According to r2SCAN+rVV10//rev-vdW-DF2, the reaction NiCp(NO)(g) + 4 N2O(g) → Ni(s) + 5 CO(g) + 5/2 H2(g) + 9/2 N2(g) (remark: this method missed its lab check, putting depositions too far uphill) has a ΔE$_{el}$ for the reaction of -5.63 eV, a free energy change of the reaction at 200 °C, 1 bar of each gas of -11.55 eV, a free energy change of the reaction at 300 °C, 1 bar of each gas of -12.59 eV and a free energy change of the reaction at 400 °C, 1 bar of each gas of -13.64 eV.